Compound, System, Functional, Remark, Shortest edge of the pseudocubic cell [Å], Middle edge of the pseudocubic cell [Å], Longest edge of the pseudocubic cell [Å]
antipolar orthorhombic (Pbca) HfO2 with K on 6.25% of the cation sites and compensating vacancies on 4.69% of the O sites, "stress-free, one quasi-random Hf30K2O61 cell", DFT-LDA, not checked against measurements, 4.937, 5.063, 5.192
"silicon-doped Hf0.75Zr0.25O2, orthorhombic, space group Pbcn (No. 60), 3.12% cation-site doping", "stress-free, one quasi-random Hf23Zr8SiO64 cell", r2SCAN+rVV10, not checked against measurements, 4.912, 5.173, 5.661
"HfO2 with the monoclinic P21/c structure, C incorporated on 3.12% of anion sites, O-site vacancies (3.12%) providing charge compensation", "stress-free, Hf32C2O60 cell", GGA-PBEsol, not checked against measurements, 5.121, 5.174, 5.300
"tetragonal (P42/nmc) phase of Hf0.75Zr0.25O2 doped with Gd on 6.25% of cation sites, with 1.56% of the O sites vacant for charge compensation", "stress-free, one quasi-random Hf23Zr7Gd2O63 cell", HSE06 hybrid DFT, not checked against measurements, 5.086, 5.099, 5.180
"Hf0.5Zr0.5O2:Ba (Pca2₁, 3.12% cation-site substitution, 1.56% of O sites vacant for charge balance)", "clamped to the polar phase's (111) plane at -3% biaxial strain, in its own lowest orientation, one quasi-random Zr16Hf15BaO63 cell", r2SCAN meta-GGA, not checked against measurements, 5.005, 5.054, 5.216
"beryllium-doped Hf0.5Zr0.5O2, antipolar orthorhombic phase (Pbca), 3.12% of cation sites doped, 1.56% of oxygen sites vacant as compensation", "clamped to the polar phase's (001) plane at 0% biaxial strain, in its own lowest orientation, one quasi-random Zr16Hf15BeO63 cell", r2SCAN meta-GGA, not checked against measurements, 5.028, 5.049, 5.261
"Pbcn-phase Hf0.5Zr0.5O2 with Sr and Nb substituting 6.25% and 12.5% of the cations, respectively", "stress-free, one quasi-random Hf13Zr13Nb4Sr2O64 cell", r2SCAN+rVV10, not checked against measurements, 5.010, 5.170, 5.551
"HfO2:Sc (Pca2₁, 6.25% cation-site substitution, 1.56% of O sites vacant for charge balance)", "clamped to the polar phase's (111) plane at -1% biaxial strain, in its own lowest orientation, one quasi-random Hf30Sc2O63 cell", GGA-PBEsol, not checked against measurements, 5.005, 5.037, 5.196
polar orthorhombic (Pca21) HfO2 with Ti on 12.5% of the cation sites, "clamped to the polar phase's (111) plane at -2% biaxial strain, in its own lowest orientation, one quasi-random Hf28Ti4O64 cell", r2SCAN meta-GGA, not checked against measurements, 4.954, 4.999, 5.181
"magnesium-doped HfO2, antipolar orthorhombic phase (Pbca), 6.25% of cation sites doped, 3.12% of oxygen sites vacant as compensation", "clamped to the polar phase's (111) plane at 0% biaxial strain, in its own lowest orientation, one quasi-random Hf30Mg2O62 cell", DFT-LDA, not checked against measurements, 4.966, 5.027, 5.155
"Pbca ZrO2 doped with 3.12% Mg on the cation sublattice, with 1.56% charge-compensating plus 3.12% uncompensated vacancies on the O sublattice", "stress-free, one quasi-random Zr31MgO61 cell", r2SCAN meta-GGA, not checked against measurements, 5.044, 5.089, 5.255
P21/c monoclinic phase of HfO2 with Si dopants on 6.25% of cation sites and Ti co-dopants on 6.25%, "stress-free, one quasi-random Hf28Si2Ti2O64 cell", DFT-LDA, not checked against measurements; a more distorted form of the stress-free monoclinic phase is lower, 5.004, 5.065, 5.224
antipolar Pbca polymorph of Hf0.5Zr0.5O2 containing 3.12% yttrium in its cation sublattice and 1.56% fluorine in its anion sublattice, "stress-free, one quasi-random Zr16Hf15YO63F cell", GGA-PBEsol, not checked against measurements, 5.017, 5.072, 5.240
"Hf0.5Zr0.5O2:Er (Pca2₁, 6.25% cation-site substitution, 1.56% of O sites vacant for charge balance)", "clamped to the polar phase's (111) plane at 0% biaxial strain, in its own lowest orientation, one quasi-random Hf15Zr15Er2O63 cell", r2SCAN meta-GGA, not checked against measurements, 5.068, 5.111, 5.271
Ti-doped antipolar orthorhombic Pbca Hf0.5Zr0.5O2 with 12.5% of the cation sites occupied by Ti, "clamped to the polar phase's (001) plane at 0% biaxial strain, in its own lowest orientation, one quasi-random Hf14Zr14Ti4O64 cell", DFT-LDA, not checked against measurements, 4.931, 4.953, 5.171
P21/c monoclinic phase of Hf0.5Zr0.5O2 with Sr dopants on 3.12% of cation sites and W co-dopants on 3.12%, "stress-free, one quasi-random Hf15Zr15SrWO64 cell", r2SCAN meta-GGA, not checked against measurements, 5.148, 5.215, 5.314
P21/c monoclinic phase of ZrO2 with La dopants on 9.38% of cation sites and V co-dopants on 9.38%, "stress-free, one quasi-random Zr26La3V3O64 cell", r2SCAN meta-GGA, not checked against measurements, 5.176, 5.213, 5.430
"tetragonal (P42/nmc) Hf0.5Zr0.5O2 with Gd on 6.25% of the cation sites, Ti on 3.12% of the cation sites and compensating vacancies on 1.56% of the O sites", "stress-free, one quasi-random Zr15Hf14Gd2TiO63 cell", HSE06 hybrid DFT, not checked against measurements, 5.091, 5.092, 5.173
tetragonal (P42/nmc) HfO2 with Sr on 3.12% of the cation sites and Ta on 6.25% of the cation sites, "stress-free, one quasi-random Hf29Ta2SrO64 cell", HSE06 hybrid DFT, "not checked against measurements; the tetragonal cell is distorted, and is tetragonal only on average", 5.095, 5.098, 5.158
"antipolar Pbca phase of HfO2 with La and Nb substituted on 6.25% and 6.25% of the cation sites, respectively", "clamped to the polar phase's (001) plane at -2% biaxial strain, in its own lowest orientation, one quasi-random Hf28La2Nb2O64 cell", GGA-PBEsol, not checked against measurements, 4.955, 5.147, 5.244
"aluminum-doped ZrO2, antipolar orthorhombic phase (Pbca), 12.5% of cation sites doped, 3.12% of oxygen sites vacant as compensation", "clamped to the polar phase's (001) plane at 0% biaxial strain, in its own lowest orientation, one quasi-random Zr28Al4O62 cell", r2SCAN+rVV10, not checked against measurements, 5.005, 5.027, 5.243
Sn-doped antipolar orthorhombic Pbca HfO2 with 6.25% of the cation sites occupied by Sn, "clamped to the polar phase's (001) plane at 0% biaxial strain, in its own lowest orientation, one quasi-random Hf30Sn2O64 cell", DFT-LDA, not checked against measurements, 4.955, 4.977, 5.186
"tetragonal (P42/nmc) ZrO2 with Al on 6.25% of the cation sites and compensating vacancies on 1.56% of the O sites, with the dopants filling adjacent cation planes in turn, normal to the polar phase's c axis", "stress-free, Zr30Al2O63 cell", r2SCAN+rVV10, not checked against measurements, 5.063, 5.069, 5.184
antipolar Pbca polymorph of Hf0.5Zr0.5O2 containing 12.5% yttrium in its cation sublattice and 6.25% fluorine in its anion sublattice, "stress-free, one quasi-random Hf14Zr14Y4O60F4 cell", r2SCAN+rVV10, not checked against measurements, 5.056, 5.120, 5.267